TiMoN2 (space group Imm2, orthorhombic) | r²SCAN+rVV10 | K0: 342 GPa